At the r2SCAN+rVV10 level, tetragonal Cd$_{2}$MgO$_{5}$Zn$_{2}$ in I$\bar{4}$m2 (+1.6% biaxial strain in the (001) plane) shows a median energy of the optical transitions of 6.155 eV.
According to r²SCAN, trigonal Bi$_{2}$O$_{6}$Sr in P$\bar{3}$1m (+3% uniaxial strain along [11-20]) has a median energy of the optical transitions of 7.392 eV, an energy relative to the unstrained cell of 5.148 meV/atom and a uniaxial stress, positive in tension of 3.605 GPa.